When NbV2 [Fd-3m] is calculated with DFT-PBEsol, the density is 7.32 g/cm³, the energy above competing phases is 13 meV/atom and the states at Fermi level is 1.84 per eV per atom.
When BeGaBO4 [R3] is calculated with DFT-r2SCAN, the density is 4.09 g/cm³, the energy above competing phases is 16 meV/atom and the cohesive energy is 5.96 eV/atom.
We ran r²SCAN+rVV10 on SrCd2As2 [P-3m1] and found that its density is 6.04 g/cm³, its energy above competing phases is -92 meV/atom and its cohesive energy is 2.93 eV/atom.
We ran vdW-DF-cx on TiMo2N2 [R-3m] and found that its density is 8.12 g/cm³, its energy above competing phases is 91 meV/atom and its states at Fermi level is 0.47 per eV per atom.
When half-Heusler FeTiTe is calculated with DFT-r2SCAN, the density is 7.70 g/cm³, the energy above competing phases is 150 meV/atom and the cohesive energy is 4.28 eV/atom.
We ran DFT-r2SCAN on Sc2TlC [P63/mmc] and found that its density is 6.82 g/cm³, its energy above competing phases is -2 meV/atom, its cohesive energy is 5.07 eV/atom and its states at Fermi level is 0.25 per eV per atom.
We ran r²SCAN+rVV10 on Y3GeSe2 [Immm] and found that its density is 5.65 g/cm³, its energy above competing phases is -7 meV/atom, its cohesive energy is 5.59 eV/atom and its states at Fermi level is 0.27 per eV per atom.
When LiGa4GeO8 [F-43m] is calculated with DFT-r2SCAN, the density is 5.55 g/cm³, the energy above competing phases is 158 meV/atom, the cohesive energy is 4.73 eV/atom and the states at Fermi level is 0.11 per eV per atom.
We ran r²SCAN+U on Cu3O4 [P21/c] and found that its density is 5.55 g/cm³.
When Ti2AlN [P63/mmc] is calculated with DFT-r2SCAN, the density is 4.35 g/cm³, the energy above competing phases is -41 meV/atom, the cohesive energy is 5.72 eV/atom and the states at Fermi level is 0.46 per eV per atom. Measurements on it find a density of 4.31 g/cm³ (hexagonal H phase, 298 K, calculated from lattice parameters).
When LaAlN2 [P212121] is calculated with DFT-PBEsol, the density is 5.89 g/cm³ and the energy above competing phases is 145 meV/atom.
We ran DFT-r2SCAN on Ti5Sb3 [P63/mcm] and found that its density is 6.61 g/cm³, its energy above competing phases is 18 meV/atom, its cohesive energy is 4.43 eV/atom and its states at Fermi level is 0.69 per eV per atom.